Simulation summary

## Ga₃InN₂As₂ in R3m
DFT-r2SCAN results
unit-cell parameter a: 3.653 Å
lattice constant c: 37.16 Å
D_calc: 5.822 g/cm³
average nearest-neighbor distance: 2.177 Å
shortest In nearest-neighbour distance: 2.142 Å
maximum first-shell bond length around indium: 2.142 Å